DFT results

Compound & Space group & Case & Functional & Result \\
\hline
zinc-blende CdS & F-43m & -2.4% biaxial strain in the (001) plane & PET-MAD-S 1.6 (machine-learned potential) & E(ε) − E(0) 3.789 meV atom⁻¹; mean in-plane stress σ∥ (positive = tensile) -1.035 GPa \\
AlBN2 & P-4m2 & +1.5% shear, axes [001] and [100] & PET-MAD-S 1.6+D3(BJ) (machine-learned potential) & E(ε) − E(0) 1.303 meV atom⁻¹; shearing stress (τ) 3.475 GPa \\